GaLa$_{8}$Sb$_{5}$ [I$\bar{4}$] | r2SCAN+rVV10 | net magnetic moment μ 0.00 Bohr magnetons per atom
ScGaTe3 [Cmc21] | r2SCAN+rVV10 | net magnetic moment μ 0.00 Bohr magnetons per atom